DFT results

Task: estimate the r²SCAN result for Pu3Cl3F5 [P-62m].
Answer: magnitude of the Pu spin magnetic moment with spin-orbit coupling 4.54 μ_B and spin contribution to the total magnetic moment with SOC 15.53 μB per formula unit

Q: What does r²SCAN give for Sn4Ni8Gd3 [P6_3mc]?
A: The magnitude of the Gd spin magnetic moment with spin-orbit coupling is 7.11 μ_B and the spin contribution to the total magnetic moment with SOC is 23.71 μB per formula unit.

Task: estimate the r²SCAN result for HfNpLi2O6 [P2_1/c].
Answer: magnitude of the Np spin magnetic moment with spin-orbit coupling 0.94 μ_B

Q: What does r2SCAN+U give for CeCmV2O8 [I-4m2]?
A: The magnitude of the Ce spin magnetic moment with spin-orbit coupling is 0.91 μ_B, the absolute local spin moment on curium including SOC is 6.28 μ_B and the spin contribution to the total magnetic moment with SOC is 7.82 μB per formula unit.

Task: estimate the r2SCAN+U result for VTaMnO6 [P-31c].
Answer: magnitude of the Mn spin magnetic moment with spin-orbit coupling 4.20 μ_B

Q: What does r2SCAN+U+rVV10 give for CuSb2Xe4F20 [I-4]?
A: The magnitude of the Cu spin magnetic moment with spin-orbit coupling is 0.80 μ_B and the spin contribution to the total magnetic moment with SOC is 1.00 μB per formula unit.

Task: estimate the r²SCAN result for Pt12RhCo3 [P4/mmm].
Answer: magnitude of the Co spin magnetic moment with spin-orbit coupling 2.29 μ_B, magnitude of the Rh spin magnetic moment with spin-orbit coupling 0.70 μ_B, magnitude of the Pt spin magnetic moment with spin-orbit coupling 0.30 μ_B and spin contribution to the total magnetic moment with SOC 10.74 μB per formula unit

Task: estimate the r²SCAN result for YbPuB2O6 [R-3].
Answer: magnitude of the Yb spin magnetic moment with spin-orbit coupling 0.47 μ_B, magnitude of the Pu spin magnetic moment with spin-orbit coupling 4.01 μ_B and spin contribution to the total magnetic moment with SOC 4.00 μB per formula unit

Q: What does r2SCAN+U+rVV10 give for VSnLi2Br6 [R3]?
A: The magnitude of the V spin magnetic moment with spin-orbit coupling is 2.58 μ_B.

Q: What does r²SCAN give for GaIrNiCo [F-43m]?
A: The magnitude of the Co spin magnetic moment with spin-orbit coupling is 1.73 μ_B, the magnitude of the Ni spin magnetic moment with spin-orbit coupling is 0.89 μ_B, the magnitude of the Ir spin magnetic moment with spin-orbit coupling is 0.26 μ_B and the spin contribution to the total magnetic moment with SOC is 2.63 μB per formula unit.

Task: estimate the r²SCAN result for Ce2Ir5B4 [Fmmm].
Answer: magnitude of the Ce spin magnetic moment with spin-orbit coupling 0.86 μ_B and spin contribution to the total magnetic moment with SOC 2.01 μB per formula unit

Task: estimate the r2SCAN+rVV10 result for Rb2Cu2PuSe4 [C2/m].
Answer: magnitude of the Pu spin magnetic moment with spin-orbit coupling 4.14 μ_B